Simulation summary

HfWVIrO$_8$ in Pmmm by r2SCAN+rVV10 (remark: doubtful: it includes the strain energy of another functional's geometry) -> alloy formation enthalpy from the Pmmm parent compounds HfWV$_2$O$_8$ and HfWIr$_2$O$_8$ 48.45 meV per atom